DFT results

ZrTiNbN3 [Imm2], (010) surface, 8.9 Å film by GGA-PBEsol → work function 2.74 eV
(11-20)-oriented trigonal Al3CuPt surface [P3m1, no. 156], slab thickness = 8.5 Å by GGA-PBE → work function 4.64 eV
(100)-oriented orthorhombic ordered TiSe0.5S0.5 surface [Imm2, no. 44], slab thickness = 10.0 Å by r²SCAN → work function 3.70 eV
PtTiSi2, (010) surface slab, ca. 11 Å thick, in the ordered crystal's own setting by rVV10 → work function 4.22 eV
GaTi2Si, (010) surface slab, thickness t ≈ 10 Å (ordered-cell indices), Cd substitution at the outermost Ga sites by MS2 (remark: doubtful) → work function 4.20 eV
(010)-oriented orthorhombic CuCa2 surface [Pnma, no. 62], slab thickness = 6.2 Å by GGA-PBEsol → work function 3.04 eV
(110)-oriented monoclinic Nb5Ti2 surface [C2/m, no. 12], slab thickness = 4.5 Å by GGA-PBE → work function 4.13 eV
(11-20)-oriented trigonal Si2CGe surface [P3m1, no. 156], slab thickness = 5.2 Å by GGA-PBE → work function 4.94 eV
TiSTe, substitutional Cl on the Te site in a sheet, substituted fraction x = 1/12 by LDA (remark: doubtful) → work function 5.31 eV
delta′-Ti2N [I41/amd], (001) surface, 6.6 Å film by GGA-PBE → work function 3.52 eV
Al2Mg, (0001) surface slab, slab thickness ca. 7 Å, Miller indices {111} referred to the underlying cubic lattice by rSCAN → work function 4.15 eV
Fe3Re, (0001) surface slab, ~10 Å slab cut parallel to {0001} of the hexagonal parent structure, with Os occupying the outermost Fe sites by r²SCAN (remark: doubtful) → work function 5.39 eV
(001)-oriented tetragonal Zr2HfN3 surface [I4/mmm, no. 139], slab thickness = 6.9 Å by rev-vdW-DF2 → work function 2.47 eV
(001)-oriented tetragonal Nb2TaC3 surface [I4/mmm, no. 139], slab thickness = 13.4 Å by GGA-PBE → work function 3.55 eV
(10-10)-oriented hexagonal W2TaN3 surface [P-62c, no. 190], slab thickness = 8.7 Å by GGA-PBEsol → work function 4.45 eV
(10-10)-oriented rhombohedral FeNi surface [R-3m, no. 166], slab thickness = 3.6 Å by GGA-PBE → work function 4.16 eV
(110)-oriented tetragonal GaZn2Ni3 surface [P4/mmm, no. 123], slab thickness = 3.9 Å by r²SCAN → work function 4.55 eV
TaC (tantalum monocarbide), (110) surface slab, ~8 Å thick, outermost Ta replaced by Nb by GGA-PBEsol → work function 3.86 eV
(001)-oriented NaCl-type lanthanum monoantimonide surface, slab thickness = 9.8 Å by r2SCAN+D4 → work function 3.82 eV
layered LiTiO2 [R-3m], (11-20) surface, 7.2 Å film by GGA-PBEsol → work function 2.54 eV
tetragonal Mn2Sb (dimanganese antimonide) [P4/nmm, no. 129], (100) surface, slab thickness = 7.7 Å by LDA (remark: not the ground state) → work function 4.29 eV
ordered Hf0.5Zr0.5Si, (100) surface slab, ca. 11 Å thick, in the ordered crystal's own setting by rSCAN → work function 3.72 eV
(100)-oriented orthorhombic Nb2CN surface [Imm2, no. 44], slab thickness = 4.5 Å by GGA-PBE → work function 3.93 eV
(100)-oriented orthorhombic NiTiSi2 surface [Pmmn, no. 59], slab thickness = 7.7 Å by GGA-PBEsol → work function 4.65 eV